Simulation summary

Compound; Symmetry; Case; Functional; Bader effective charge of an individual Si atom at a distance of 4.5 Å from the defect center [e]
alpha-quartz SiO2; P3_221; carbon replacing oxygen, charge -2; r²SCAN; 3.17